Computed values

MACE-MPA-0 (machine-learned potential) gives CoNi3Al2 intermetallic (P4mm, no. 99) an arithmetic mean of the Voigt and Reuss shear moduli of 59.27 GPa, a VRH Young's modulus of 157.9 GPa, an elastic stiffness coefficient c11 of 208.4 GPa, an elastic stiffness coefficient c12 of 121.0 GPa, an elastic stiffness coefficient c13 of 147.8 GPa and an elastic stiffness coefficient c33 of 163.9 GPa.

r2SCAN+D3(BJ) gives Sn3S3Se2Te (P3m1) (-1.6% biaxial strain in the (0001) plane) (remark: doubtful: the average over energy may be far from the value at the Fermi level itself, and can even change the other way) a density of states within about 0.2 eV of the Fermi energy of 0.137 states/eV per atom.

SevenNet-l3i5+D3(BJ) (machine-learned potential) gives Sr2NF (Fd-3m) a heat of formation of -2.02 eV/atom.

PET-OMAD-S (machine-learned potential) gives ordered Pb2SnS1.5Se1.5 (Cm, no. 8) a min. optical phonon freq. at Γ (imag. as negative) of 31.33 cm^-1.

r2SCAN gives BaO6SrTaZr (I-4m2, no. 119) a cell length a of 5.825 Å, a c lattice constant of 8.245 Å, a crystallographic density Dx of 7.042 g/cc and an avg. NN distance rNN of 2.202 Å.

PBEsol gives Cd3Sn3Se4Te2 (C2/m) a density of states within about 0.4 eV of the Fermi energy of 0.193 states/eV per atom.

r2SCAN predicts that SC16 AsGa has a heat of formation of -0.29 eV/atom. Experimentally, AsGa (F-43m) has a formation enthalpy of -71 kJ/mol (298 K).

PBEsol+DMFT predicts that SrPdFeSb2 (F222) has a largest persistent d-electron local moment in the paramagnet of 2.242 Bohr magnetons and a highest instantaneous on-site magnetic moment of the d electrons of 2.508 Bohr magnetons.

HSE06 predicts that the magnesium silver aluminum telluride Mg2AgAlTe4 (I-42m, no. 121) (-1% (100) biaxial strain) has a calculated minimum direct energy gap of 2.644 eV, an orientationally averaged effective hole mass (harmonic average) of 0.473 m_0, a strain energy per atom of 0.612 meV atom⁻¹ and a direction-averaged in-plane stress σip (positive for tension) of -0.459 GPa.

PBEsol gives AuCu4In3 (P3m1) a density of states within about 0.2 eV of the Fermi energy of 0.337 states/eV per atom.

HISS gives the niobium boride NbB (Pnma, no. 62) a calculated E_gap of 0.00 eV. As measured, NbB (B_f, Cmcm) has a band gap of 0 eV (a metal, no gap).

r2SCAN+D3(BJ) predicts that Br7STa3 (Cm, no. 8) (-3% axial strain in the [010] direction) has a R(589 nm) of 23.20 %, a RI at 589 nm of 2.856, an Im(ñ) at 589 nm of 0.077, a RI at 193 nm of 2.594 and an Im(ñ) at 193 nm of 1.172.

r2SCAN predicts that RbNaLiNiO2 (I-4m2) has a net magnetic moment μ of 0.17 μ_B/atom.

LDA gives C6H6AlIO2 (P-1, no. 2) (remark: doubtful: it includes the strain energy of another functional's geometry) a heat of formation of -0.47 eV/atom.

r2SCAN predicts that orthorhombic SnTi3 (-1.5% (001) biaxial strain) has a longest Ti bond length in the first coordination shell of 3.003 Å and a (001) out-of-plane strain of 0.961 %.

TASK gives C10Mn2O10 (C2/c, no. 15) a calculated E_gap of 3.31 eV.

HSE06 predicts that Co4CdIn3 intermetallic (P4/mmm, no. 123) has a min. optical phonon freq. at Γ (imag. as negative) of 78.03 cm^-1.

AM05 gives AgCuAu2Sn2 intermetallic (Immm, no. 71) (-2% axial strain in the [100] direction) (remark: doubtful: it relaxed to a cell whose proportions differ from the given one's by over 8%) a density of states within about 0.2 eV of the Fermi energy of 0.319 states/eV per atom, a strain energy per atom of 0.340 meV atom⁻¹ and a uniaxial tensile stress (negative in compression) of -0.430 GPa.

r2SCAN gives C14H8O2 (P2_1/c, no. 14) (P = 1 GPa) (remark: doubtful) an orientationally averaged effective hole mass (harmonic average) of 5.260 m_0.

optB88-vdW predicts that the magnesium lead mercury telluride MgPbHg2Te4 (I-42m, no. 121) has an average volume per atom of 38.9 Å³/atom.

HSE06 gives the strontium lead tin oxide Sr3PbSn2O9 (P-3m1, no. 164) (using the Ba3PbSn2O9 cell parameters) a calculated E_gap of 1.41 eV.

sX-LDA predicts that Pb6SSe4Te (P3m1, no. 156) has a calculated minimum direct energy gap of 0.624 eV.

r2SCAN gives ordered CdSn0.5Ge0.5PSb (C2, no. 5) a crystallographic density Dx of 5.290 g/cc, an avg. NN distance rNN of 2.526 Å, a cell length a of 8.663 Å, a b of 12.00 Å, a c lattice constant of 6.068 Å and a β angle of the conventional unit cell of 134.1 deg.

r2SCAN gives Cu2ZnSi2 (C2/m) a shortest Cu–neighbor distance in the first coordination shell of 2.367 Å and a longest Cu bond length in the first coordination shell of 2.661 Å.